Computed values

According to DFT-r2SCAN, Ba3Ag2Sn7 (Cmmm) has a real dielectric function ε1(633 nm) of -5.4 and an ε2 at 633 nm of 16. According to DFT-r2SCAN, Sc4RhIr3 (I4/mmm) has a calculated band gap Eg of 0.00 eV.